formula; symmetry; theory; result
tetragonal Ag2MoCl4; #124; r2SCAN+U+rVV10; formation energy from the elements -0.7 eV per atom
RbLiBeCl4; Ama2; DFT-PBE; volume 28 Å³/atom
Y2CSe; R-3m; DFT (r2SCAN); volume 20 Å³/atom
MnMoBr5; C2221; r2SCAN+U+rVV10; formation energy from the elements -1.0 eV per atom
rhombohedral Co3Hf3SbTe3; #160; hybrid DFT (HSE06); theoretical Eg^dir 1.19 eV
Li4LaTe3; R-3m; DFT-PBE; volume 26 Å³/atom
rhombohedral ordered Ge0.5Si0.5P; #160; hybrid DFT (HSE06); theoretical Eg^dir 2.66 eV
tetragonal Li2Mn3S4; #121; DFT (r2SCAN); theoretical band gap Eg 2.0 eV
KCrO2Cl2; P-1; DFT (r2SCAN); formation energy from the elements -1.8 eV per atom
tetragonal ordered Ba0.5Sr0.5O; #129; DFT (r2SCAN); formation energy from the elements -2.8 eV per atom
Ca3AsHCl2; P4/mmm; hybrid DFT (HSE06); theoretical Eg^dir 2.84 eV
TlTaCl6; R-3; DFT-PBE; volume 33 Å³/atom
β-Li3TaO4; C2/c; DD-r2SCANH with spin-orbit coupling; difference between the lowest direct and fundamental band gaps (E_dir − Eg) in DD-r2SCANH 0.08 eV
trigonal Pd3Sn7Sb2; #164; DFT-PBE; "ρ_calc 7.53 g/cm^3; signed distance to the hull of all other phases (positive above) 98 meV/atom; cohesive energy per atom 3.41 eV per atom; N(EF) 0.53 per eV per atom"
Cs2PtF6; P-3m1; r2SCAN+rVV10; theoretical Eg^dir 3.30 eV
monoclinic EuB2O3F2; #4; r2SCAN+U, with Eu²⁺ and U = 5 eV; "bottom of the unoccupied 4f states (r2SCAN+U) 12.8 eV; top of the occupied 4f states (r2SCAN+U) 2.0 eV"